Computed values

Compound, System, Method, Remark, Result
gaseous Ru(C6H6)(cod), "name: (benzene)(1,5-cyclooctadiene)ruthenium", G0W0@ωB97X-D3(BJ)//ωB97X-D3(BJ), not checked against measurements, "ionisation energy of occupied level 31, counted from the highest, degenerate levels grouped 26.8 eV"
CHOH* on Mo(321) at an acac precoverage of 1.8 nm⁻², "1.67 nm² cell, acac: acetylacetonate", r²SCAN+rVV10//rev-vdW-DF2, the same calculation in rev-vdW-DF2 missed its lab check on clean surfaces; the layer has a lower arrangement that the search missed, "formation energy referenced to gas-phase CH4, H2O and H2 1.02 eV"
beta-Ga2O3, "Zn_Ga–Cl_O complex, in its lowest form at each charge", DD-r²SCAN, not checked against measurements, trap level Et − Ev (2+/+) 0.77 eV; pressure coefficient of ε(+2/+1) − EV 6 meV/GPa; rate of change with pressure of EC − ET for the (+2/+1) level 39 meV/GPa
interstitial H near the Si(111)/Si3N4 interface, "3.1 Å into the amorphous Si3N4 from interface 2, bonded to 2 Si at charge +1, bonded to 1 Si at charge -1, Fermi level at the VBM of Si, against H2 molecules", HISS, "one site in one model; the H stays a proton, with its electrons on the stack's own atoms; not converged with the cell's size; not checked against measurements", formation energy for a defect charge of 0 -0.82 eV
amorphous indium gallium zinc oxide with an atomic ratio of In:Ga:Zn = 1:4:1, "Ga atom (neighbours O at 1.81, 1.85, 1.86 and 1.89 Å; nearest metal In at 2.94 Å; 2.14 Å from the defect) at an O vacancy (charge +2; the missing O was bonded to 2 Ga and 1 Zn; nearest metals Ga at 2.1 Å, Ga at 2.4 Å, Ga at 2.8 Å, Ga at 3.0 Å and Zn at 3.2 Å)", LAK on r²SCAN geometries, such values missed their lab check; a learned potential made the glass, ⁷¹Ga quadrupole coupling constant (C_Q) 5.3 MHz; quadrupolar asymmetry 0.16
cubic In2O3, "O_i–Mo_In complex, charge 0, spin 1/2, on the In site with 6 O at a mean 2.19 Å, about C1 symmetry, nucleus: In with 7 O at 2.14 to 2.30 Å, 3.52 Å from the atom with the most spin", HSE06, the isotropic part lacks core polarization, ¹¹⁵In hyperfine A-tensor eigenvalue with the smallest absolute value 100 MHz; principal ¹¹⁵In hyperfine coupling constant of intermediate magnitude 100 MHz; largest-magnitude principal value of the ¹¹⁵In hyperfine tensor 107 MHz
heavily beryllium-doped 3C-SiC (F-43m) with 1.56% silicon-site substitution (7.6×10²⁰ cm⁻³), "periodic array of neutral dopants, at the undoped r2SCAN lattice, site symmetry 3m, no spin-orbit coupling", r2SCAN, "not checked against measurements; another form is close in energy, and other methods may prefer it", spin magnetic moment per dopant atom 1.09 Bohr magnetons; magnetisation projected onto the Be atom 0.03 Bohr magnetons; spin magnetic moment on the atoms coordinating Be 0.42 Bohr magnetons
"α-Al2O3 (surface orientation (0001), no adsorbates)", "ordered monolayer of the carboxylic acid C8H8O2 (R-COOH → RCOO* + H*, R = benzyl, H* on a surface anion)", r²SCAN+rVV10 on rev-vdW-DF2 geometries, "not checked against measurements; a small difference, which magnifies errors", "incremental reaction energy per added molecule (2.56 → 3.41 nm⁻², negative if exothermic) -2.2 eV"
m-ZrO2, "Cl_O–C_O complex, charge 0, spin 1/2, on the O site with 4 Zr at a mean 2.21 Å and the O site with 3 Zr at a mean 2.09 Å, about C1 symmetry, nucleus: Zr with 6 O at 2.07 to 2.36 Å and 1 C at 2.21 Å, 2.21 Å from the atom with the most spin", HSE06, this charge is never the stable one; the isotropic part lacks core polarization, axial hyperfine parameter b of ⁹¹Zr (defined by A∥ = a + 2b) -17.7 MHz
Si(111) surface capped with one H per outermost atom and then modified by adding HCl at an areal density of 2.6 nm⁻², "recoil ejection of Si from the surface, kick along the outward normal to the Si atom and not to its ligands, which has 1 Si-Si and 3 Si-Cl bonds to the surface or its ligands and lies 0.82 Å below the highest atom, 1.15 nm² cell at 0 K", r2SCAN, Bader's method divides the host's own bonds unreliably, pre-recoil Bader charge QB of the Si that receives the kick 1.85 e; mean Bader charge on the bonded Si neighbors before the kick 0.08 e
rock salt AlN with Mg on 25% of the cation sites and W on 8.33% of the cation sites, "stress-free, one quasi-random Al32Mg12W4N48 cell", r²SCAN+rVV10, -, "Q_Bader(Al), mean 2.53 e; Q_Bader(Mg), mean 1.72 e; Q_Bader(W), mean 2.64 e; Q_Bader(N), mean -2.34 e"
SnS-type SnGeSSe monolayer with an upper Ge–Se sublayer and a lower Sn–S sublayer, "in a form with the polar displacement along the diagonal, on its own relaxed lattice", PBEsol, not checked against measurements, energy difference ΔE relative to the polar phase 4.30 meV per 4-atom cell
AlCpCl adsorbed on Al-terminated D023-ZrAl3(110), -, rev-vdW-DF2, this method missed its lab check, "formation energy ΔEf with respect to solid aluminum and gaseous CH4, HCl and H2 3.13 eV"
oxygen vacancy in amorphous In–Sn–O (In:Sn = 9:1), "mean over sites, Fermi level at the conduction band minimum, against ½O2", r2SCAN, a learned potential made the glass; not checked against measurements, energy of formation for charge state +2 1.56 eV
La at an Ti site in a-TiB2, mean over sites, PBEsol on r²SCAN geometries, not checked against measurements; a learned potential made the glass; sites were chosen for an easy hop of the host's atom, hopping barrier to a neighbouring vacant Ti site 0.83 eV
amorphous indium gallium zinc oxide with an atomic ratio of In:Ga:Zn = 2:1:3, "Ga atom (bonded to 4 O at 1.81 to 1.97 Å), defect-free, quenched sample 7", r2SCAN, "such values missed their lab check; a learned potential made the glass; the sign means little, as η is near 1", ⁷¹Ga quadrupole coupling constant (C_Q) 22.6 MHz; quadrupolar asymmetry 0.91